Calculated properties

formula  space group  case  method  remark  result
GaN  -  As-on-Ga substitution, site fraction 1/18  DFT (LDA)  doubtful: it includes the strain energy of another functional's geometry  substitution energy 4.05 eV
Nb2TiN3  P-6m2  -  DFT-PBEsol  -  lowest optical phonon at the zone centre (negative if imaginary) 166.5 cm⁻¹
BaPd2Ag4  I4/mmm  neutral Ba vacancy, 28-atom cell  DFT-r2SCAN  -  density of states within about 0.4 eV of the Fermi level 0.348 states/eV per atom
SnZnGeO5  C2/c  -  DFT-PBEsol  -  mean electron effective mass 0.26 m_e
NbAgRb2S4  Fddd  (010) slab, 10.1 Å thick  HISS+SOC  -  computed band gap 2.70 eV
CuRh  I4_1/amd  -  rVV10  -  density of states within about 0.4 eV of the Fermi level 1.183 states/eV per atom
MoCrAs2  Pmc2_1  (010) slab, 6.2 Å thick  PBEsol+DMFT  -  largest lasting moment of a d shell in the paramagnet 0.446 μB; largest instantaneous moment of a d shell 2.044 μB; mass enhancement of the quasiparticles 1.349
NiHf2  I4/mcm  (100) slab, 9.5 Å thick  DFT (LDA)  -  work function 3.48 eV